gaseous SnF4(PH3), name: tetrafluoro(phosphine)tin by ωB97X-D3(BJ) => shortest Sn-F distance (center to ligand) 1.893 Å, longest Sn-F distance (center to ligand) 1.911 Å, Sn-P distance 2.656 Å, smallest F-Sn-F angle 99 degrees, largest F-Sn-F angle 118 degrees, smallest F-Sn-P angle 81 degrees
gaseous SnF4(py)⁻, doublet, anion of: tetrafluoro(pyridine)tin by ωB97X-D3(BJ) => shortest Sn-F distance (center to ligand) 1.958 Å, longest Sn-F distance (center to ligand) 2.046 Å, Sn-N distance 2.560 Å, smallest F-Sn-F angle 91 degrees, largest F-Sn-F angle 158 degrees, smallest F-Sn-N angle 78 degrees
gaseous SnF4(NH3)⁻, doublet, anion of: amminetetrafluorotin by ωB97X-D3(BJ) => shortest Sn-F distance (center to ligand) 1.977 Å, longest Sn-F distance (center to ligand) 2.034 Å, Sn-N distance 2.491 Å, smallest F-Sn-F angle 91 degrees, largest F-Sn-F angle 157 degrees, smallest F-Sn-N angle 75 degrees
gaseous SnF4(thf)⁺, doublet, in loosely held pieces, cation of: tetrafluoro(tetrahydrofuran)tin by ωB97X-D3(BJ) => shortest Sn-F distance 1.865 Å, Sn-O distance 4.247 Å
gaseous SnF4(NMe3)⁻, doublet, anion of: tetrafluoro(trimethylamine)tin by ωB97X-D3(BJ) => shortest Sn-F distance (center to ligand) 1.969 Å, longest Sn-F distance (center to ligand) 2.044 Å, Sn-N distance 2.581 Å, smallest F-Sn-F angle 93 degrees, largest F-Sn-F angle 162 degrees, smallest F-Sn-N angle 78 degrees